BaPtSe$_6$ in P$\bar{1}$, no. 2 / PBEsol / transverse acoustic velocity v$_T$ in polycrystalline form: 1.388 km/s / Debye characteristic temperature from elastic data: 145.4 K
Hf$_8$Ir$_2$AgAu in I4/mmm, no. 139 / PET-MAD-S 1.6 (machine-learned potential) / transverse acoustic velocity v$_T$ in polycrystalline form: 1.797 km/s / Debye characteristic temperature from elastic data: 222.8 K
Cs2Be2Br3Cl3 in P1 / PET-OMat-S (machine-learned potential) / transverse acoustic velocity v$_T$ in polycrystalline form: 1.034 km/s / Debye characteristic temperature from elastic data: 106.0 K
Zn$_3$CuO$_4$ in Pm$\bar{3}$m, no. 221 / HSE06+D3(BJ) / transverse acoustic velocity v$_T$ in polycrystalline form: 2.967 km/s / Debye characteristic temperature from elastic data: 471.8 K
AlNiCu in Imma / PBEsol / transverse acoustic velocity v$_T$ in polycrystalline form: 3.192 km/s / Debye characteristic temperature from elastic data: 461.7 K
V6CuAg3 in Amm2 / PET-OMat-S (machine-learned potential) / transverse acoustic velocity v$_T$ in polycrystalline form: 2.204 km/s / Debye characteristic temperature from elastic data: 302.1 K
Ni5Pd in R32 / PBEsol / transverse acoustic velocity v$_T$ in polycrystalline form: 2.780 km/s / Debye characteristic temperature from elastic data: 415.5 K
CsRbO2 in Imm2 / PBEsol / transverse acoustic velocity v$_T$ in polycrystalline form: 1.193 km/s / Debye characteristic temperature from elastic data: 139.9 K
CsKAs2O4 in C2 / PBEsol / transverse acoustic velocity v$_T$ in polycrystalline form: 1.628 km/s / Debye characteristic temperature from elastic data: 199.2 K
Ca$_6$Si$_2$SO in C2/m, no. 12 / LDA / transverse acoustic velocity v$_T$ in polycrystalline form: 3.158 km/s / Debye characteristic temperature from elastic data: 370.8 K
Cs2Ag2Cd2Te3Se in C2 / PBEsol / transverse acoustic velocity v$_T$ in polycrystalline form: 1.274 km/s / Debye characteristic temperature from elastic data: 134.9 K
Rb3CsHFBr2 in Pm / PBEsol / transverse acoustic velocity v$_T$ in polycrystalline form: 1.235 km/s / Debye characteristic temperature from elastic data: 128.2 K
CaAuO$_2$ in C2/m, no. 12 / PBEsol / transverse acoustic velocity v$_T$ in polycrystalline form: 2.217 km/s / Debye characteristic temperature from elastic data: 308.3 K
Sr$_4$Mg$_4$Si$_3$Ge in Pm, no. 6 / PET-OMAD-S (machine-learned potential) / transverse acoustic velocity v$_T$ in polycrystalline form: 3.114 km/s / Debye characteristic temperature from elastic data: 350.8 K
Ba$_5$Te$_3$SSe in Cm, no. 8 / PBEsol / transverse acoustic velocity v$_T$ in polycrystalline form: 1.973 km/s / Debye characteristic temperature from elastic data: 193.8 K
Ba$_3$CaSbTe$_2$Cl in Immm, no. 71 / PBEsol / transverse acoustic velocity v$_T$ in polycrystalline form: 1.917 km/s / Debye characteristic temperature from elastic data: 188.9 K
K$_3$AlGa$_2$Sb$_3$H$_3$ in Cm, no. 8 / PBEsol / transverse acoustic velocity v$_T$ in polycrystalline form: 2.132 km/s / Debye characteristic temperature from elastic data: 240.5 K
CaInO$_2$I in C2/m, no. 12 / LDA / transverse acoustic velocity v$_T$ in polycrystalline form: 2.004 km/s / Debye characteristic temperature from elastic data: 248.3 K
Ca$_6$SeS$_4$ in C2/m, no. 12 / MACE-MPA-0+D3(BJ) (machine-learned potential) / transverse acoustic velocity v$_T$ in polycrystalline form: 3.550 km/s / Debye characteristic temperature from elastic data: 401.1 K
Ge4TeSeS4 in P1 / HSE06 (remark: doubtful: it relaxed to a cell whose proportions differ from the given one's by over 8%) / transverse acoustic velocity v$_T$ in polycrystalline form: 1.303 km/s / Debye characteristic temperature from elastic data: 131.2 K
ZrTi3S8 in P1 / PBEsol / transverse acoustic velocity v$_T$ in polycrystalline form: 3.246 km/s / Debye characteristic temperature from elastic data: 412.1 K
CaMgCd2O4 in Cmmm / PBEsol / transverse acoustic velocity v$_T$ in polycrystalline form: 3.344 km/s / Debye characteristic temperature from elastic data: 481.2 K
AuInTeSe in P1, no. 1 / PET-OMAD-S (machine-learned potential) / transverse acoustic velocity v$_T$ in polycrystalline form: 1.204 km/s / Debye characteristic temperature from elastic data: 132.6 K
Cu$_2$CdSiTeS$_3$ in Cm, no. 8 / PBEsol / transverse acoustic velocity v$_T$ in polycrystalline form: 2.348 km/s / Debye characteristic temperature from elastic data: 286.4 K
BaWO$_4$ in I4$_1$/amd, no. 141 / PBEsol / transverse acoustic velocity v$_T$ in polycrystalline form: 1.651 km/s / Debye characteristic temperature from elastic data: 208.0 K
HfSi2GeO8 in Cmmm / r2SCAN / transverse acoustic velocity v$_T$ in polycrystalline form: 4.941 km/s / Debye characteristic temperature from elastic data: 776.7 K
Nb$_2$VAl$_3$ in C2/m, no. 12 / HSE06 / transverse acoustic velocity v$_T$ in polycrystalline form: 3.424 km/s / Debye characteristic temperature from elastic data: 455.3 K
HfSc$_3$Ti$_4$P$_4$ in I4mm, no. 107 / MACE-MPA-0 (machine-learned potential) / transverse acoustic velocity v$_T$ in polycrystalline form: 3.877 km/s / Debye characteristic temperature from elastic data: 506.4 K
Ba2Nb2O7 in C2/m / PBEsol / transverse acoustic velocity v$_T$ in polycrystalline form: 1.891 km/s / Debye characteristic temperature from elastic data: 234.0 K
La$_7$YSe$_{12}$ in C2, no. 5 / PBEsol / transverse acoustic velocity v$_T$ in polycrystalline form: 1.896 km/s / Debye characteristic temperature from elastic data: 196.0 K
TaNb$_3$W$_2$Mo$_2$ in I4mm, no. 107 / MACE-MPA-0 (machine-learned potential) / transverse acoustic velocity v$_T$ in polycrystalline form: 2.528 km/s / Debye characteristic temperature from elastic data: 329.9 K
Mg$_2$Hg$_4$TeSe$_5$ in Cm, no. 8 / PET-OMat-S (machine-learned potential) / transverse acoustic velocity v$_T$ in polycrystalline form: 1.506 km/s / Debye characteristic temperature from elastic data: 161.1 K